Calculated properties

| Compound | Space group | Method | Net moment [μB/atom] |
|---|---|---|---|
| alpha′-Ag₃In | Pm3̄m | r²SCAN+rVV10 | 0.0 |
| CaAl3 | R-3m | r2SCAN | 0.0 |